First-principles data

When a Cd substitutional on In in rhombohedral InGaAl2O6 (R3) (1 out of 4) is calculated with PBE, the substitution energy is 2.9 eV.
When a F substitutional on O (6-fold site) in tetragonal SrHfO3 (1 out of 18) is calculated with PBEsol, the substitution energy is 1.7 eV.
We ran PET-OMat-S (machine-learned potential) on a S substitutional on Cl in β-CsCl (1 out of 16) and found that its substitution energy is 3.2 eV.
We ran optB88-vdW on Al substituting for Ge in TaGe2 (P3212) (1 in 18) (remark: doubtful: it includes the strain energy of another functional's geometry) and found that its substitution energy is -0.5 eV.
When an In substitutional on Ga (site 1 of 4) in orthorhombic Ga6AsSb5 (Pmm2) (1 out of 12) is calculated with LDA (remark: doubtful: it includes the strain energy of another functional's geometry), the substitution energy is 0.2 eV.
When Bi substituting for Ti in rock-salt TiN (Fm-3m) (1 in 16) is calculated with PBEsol (remark: doubtful: it includes the strain energy of another functional's geometry), the substitution energy is 9.1 eV.
We ran LDA on an Au substitutional on Pt in rhombohedral PtTe (R-3m) (1 out of 14) (remark: doubtful: it includes the strain energy of another functional's geometry) and found that its substitution energy is 0.6 eV.
We ran r2SCAN on a Cl substitutional on S (site 2 of 2) in trigonal Cd3SSeTe (P3m1) (1 out of 6) and found that its substitution energy is 0.6 eV.
When a Zn substitutional on Ni in orthorhombic TiNiSi2 (Pmmm) (1 out of 8) is calculated with LDA (remark: doubtful: it includes the strain energy of another functional's geometry), the substitution energy is 0.8 eV.
When a C substitutional on N (site 4 of 5) in monoclinic Sc2In2GaN5 (Cm) (1 out of 15) is calculated with SevenNet-0 (machine-learned potential), the substitution energy is 1.6 eV.
When K substituting for Ba in BaFe2PAs (I4mm) (1 in 5) is calculated with PBEsol, the substitution energy is 1.5 eV.
We ran LDA on a Pb substitutional on Al (next to 1 Al and 3 S) in hexagonal Al2SeS (P-6m2) (1 out of 16) (remark: doubtful: it includes the strain energy of another functional's geometry) and found that its substitution energy is 1.9 eV.
We ran PBEsol on a P substitutional on C (next to 6 Ta) in trigonal TaNbCN (P3m1) (1 out of 8) and found that its substitution energy is 2.6 eV.
When an As substitutional on P in trigonal Pd3P2S8 (P-3m1) (1 out of 4) is calculated with r²SCAN+D3(BJ), the substitution energy is 1.2 eV.
We ran SevenNet-l3i5 (machine-learned potential) on a Fe substitutional on Ru in rhombohedral RuCo3GeSi3 (R3) (1 out of 4) and found that its substitution energy is 0.1 eV.
We ran PBE on a W substitutional on Nb in full-Heusler NbFe2Al (1 out of 8) and found that its substitution energy is 0.7 eV.
We ran PET-MAD-S 1.6 (machine-learned potential) on Cd substituting for Li in LiZrSiP (P4/nmm) (1 in 8) and found that its substitution energy is 1.5 eV.
When a Bi substitutional on Si in rhombohedral SiO2 (R32) (1 out of 9) is calculated with SevenNet-l3i5 (machine-learned potential), the substitution energy is 6.9 eV.
We ran PBE on As substituting for Se in Pb2SSe (R-3m) (1 in 7) and found that its substitution energy is 1.4 eV.
We ran PBE on N substituting for O (site 3 of 3) in Ta2O5 (Cmmm) (1 in 20) and found that its substitution energy is 4.6 eV.
We ran rev-vdW-DF2 on a Ga substitutional on Si (next to 4 Si) in tetragonal Si3C (P-4m2) (1-in-24 doping, with +1.2% equibiaxial strain parallel to (001)) and found that its substitution energy is 0.7 eV.
When a S substitutional on N (next to 1 Al and 4 Sc) in trigonal ScAl2N3 (P-3m1) (1 out of 18) is calculated with PBE, the substitution energy is 3.3 eV.
When a Bi substitutional on S in hexagonal Ga2SeS (P-6m2) (1 out of 8) is calculated with r²SCAN+rVV10, the substitution energy is 2.9 eV.
When a Bi substitutional on Mo in 2H-MoTe2 (1 out of 8) is calculated with rev-vdW-DF2 (remark: doubtful: it includes the strain energy of another functional's geometry), the substitution energy is 2.9 eV.
We ran PBEsol on a Ca substitutional on Fe in cubic FePb2TaO6 (Fm-3m) (1 out of 4) and found that its substitution energy is -1.9 eV.
When an As substitutional on S (site 1 of 2) in 3R-WS2 (1 out of 24) is calculated with PBE+D3(BJ), the substitution energy is 2.0 eV.
When La substituting for Th in ThOs2B2 (Fddd) (1 in 6) is calculated with MACE-MPA-0 (machine-learned potential), the substitution energy is 0.4 eV.
When a Cl substitutional on S (site 7 of 7) in trigonal W4S7Se (P3m1) (1 out of 21) is calculated with rev-vdW-DF2, the substitution energy is 1.6 eV.
We ran PBE on Br substituting for Se in BiCuSeO (P4/nmm) (1 in 8) and found that its substitution energy is 0.1 eV.
When a Si substitutional on Ge (site 1 of 2) in tetragonal SnGe3Se8 (P-4) (1 out of 6) is calculated with r2SCAN (remark: doubtful: it includes the strain energy of another functional's geometry), the substitution energy is -0.6 eV.
When a Bi substitutional on Sb (site 1 of 3) in trigonal In2AsSb (P3m1) (1 out of 9) is calculated with r²SCAN+D3(BJ)-ATM (remark: doubtful: it includes the strain energy of another functional's geometry), the substitution energy is 0.4 eV.
When a Zr substitutional on Hf in trigonal HfWCN (P3m1) (1 out of 9) is calculated with r2SCAN, the substitution energy is 0.1 eV.